Simulation summary

| crystal | space group | method | ΔEf [eV per atom] |
|---|---|---|---|
| HgVBr3 | P-1 | r²SCAN+U+rVV10 | -0.75 |
| Sr2CuPdO5 | Cmc21 | r²SCAN | -1.71 |
| Sr12Ag6In | Im-3 | r²SCAN | -0.22 |
| Rh4BiSb12 | Im-3 | r²SCAN | -0.33 |